DFT results

C₂N₄NbTa₄V (space group #156) by BLYP (remark: doubtful: it includes the strain energy of another functional's geometry) => ΔHf -0.95 eV/atom
ordered Zn₀.₅Hg₀.₅S (space group #115) by PBEsol+D3(BJ) => ΔHf -0.56 eV/atom
Fe4STe3 (space group Amm2) by PET-OMat-S (machine-learned potential) (remark: doubtful: it includes the strain energy of another functional's geometry) => ΔHf -0.12 eV/atom
ordered MoS₀.₂₅Se₁.₂₅Te₀.₅ (space group #6) by MACE-MPA-0 (machine-learned potential) (remark: doubtful: it includes the strain energy of another functional's geometry) => ΔHf -0.55 eV/atom
D022 niobium trialuminide by MACE-MPA-0 (machine-learned potential) => ΔHf -0.44 eV/atom
ordered SnZr₀.₅Ti₀.₅O₃ (space group #160) by SevenNet-l3i5 (machine-learned potential) => ΔHf -2.33 eV/atom
La₂CoO₄ (lanthanum cobalt oxide) (space group #139) by r2SCAN+rVV10 (remark: doubtful: it includes the strain energy of another functional's geometry) => ΔHf -3.04 eV/atom
epsilon-tantalum nitride (space group #189) by DFT (PBE) => ΔHf -1.18 eV/atom [measured: TaN (phase not stated): formation enthalpy = -1.307 eV/atom (298 K)]
Eu₅Ni₂B₆ (europium nickel boride) (space group #166) by PBE+U => ΔHf -0.23 eV/atom
MgSn5O6 (space group P4mm) by DFT-LDA (remark: doubtful: it includes the strain energy of another functional's geometry) => ΔHf -1.67 eV/atom
TiSiO₄ (titanium orthosilicate) (space group #5) by LAK (remark: doubtful: it includes the strain energy of another functional's geometry) => ΔHf -3.13 eV/atom
Li₂Cu₃F₆ (lithium copper fluoride) (space group #12) by SevenNet-0 (machine-learned potential) => ΔHf -1.75 eV/atom
RbAlBr₄ (rubidium aluminum bromide) (space group #14) by PET-OMat-S (machine-learned potential) => ΔHf -1.40 eV/atom
ordered Ta₀.₅Nb₀.₅As (space group #44) by WC (remark: doubtful: it includes the strain energy of another functional's geometry) => ΔHf -0.67 eV/atom
ordered PbS₀.₁₂₅Se₀.₅Te₀.₃₇₅ (space group #156) by PW91 (remark: doubtful: it includes the strain energy of another functional's geometry) => ΔHf -0.40 eV/atom
ordered Ga₀.₅In₀.₅P₀.₂₅As₀.₇₅ (space group #8) by DFT (PBEsol) => ΔHf -0.22 eV/atom
InNa₂AgO₂ (indium sodium silver oxide) (space group #107) by DFT (PBEsol) => ΔHf -0.81 eV/atom
ordered MoSe₁.₅Te₀.₅ (space group #31) by TPSS (remark: doubtful: it includes the strain energy of another functional's geometry) => ΔHf -0.55 eV/atom
HfKLaO₆Pb (space group #216) by DFT (PBE) (remark: doubtful: it includes the strain energy of another functional's geometry) => ΔHf -2.28 eV/atom
Ge3SSeTe (space group P3m1) by DFT-LDA => ΔHf -0.19 eV/atom
Zr2N2O (space group I4/mmm) by DFT (PBE) => ΔHf -2.20 eV/atom
In3Ga4P7 (space group R3m) by DFT (PBE) (remark: doubtful: it includes the strain energy of another functional's geometry) => ΔHf -0.29 eV/atom
BrClInK (space group #38) by PET-OMAD-S (machine-learned potential) (remark: doubtful: it includes the strain energy of another functional's geometry) => ΔHf -1.29 eV/atom
IrCu (space group R-3m) by r2SCAN meta-GGA => ΔHf 0.09 eV/atom
Cd₃STe₅Zn₃ (space group #8) by DFT (PBEsol) => ΔHf -0.41 eV/atom
Ge6STe5 (space group P1) by PW91 (remark: doubtful: it includes the strain energy of another functional's geometry) => ΔHf -0.13 eV/atom
ordered Mg₀.₃₇₅Cd₀.₃₇₅Zn₀.₂₅O (space group #25) by DFT (PBE) => ΔHf -1.67 eV/atom
InAlO₃ (indium aluminum oxide) (space group #146) by DFT (PBE) (remark: doubtful: it includes the strain energy of another functional's geometry) => ΔHf -2.18 eV/atom
ordered AlP₀.₂₅As₀.₇₅ (space group #8) by DFT (PBEsol) => ΔHf -0.46 eV/atom
intermetallic Ag₃Pd₃Sn₂ (space group #6) by revPBE (remark: doubtful: it includes the strain energy of another functional's geometry) => ΔHf -0.17 eV/atom
ordered LiNb₀.₅Ta₀.₅O₃ (space group #148) by SevenNet-l3i5 (machine-learned potential) => ΔHf -2.57 eV/atom
BrClH₄MnO₂ (space group #8) by DFT (PBE) => ΔHf -1.02 eV/atom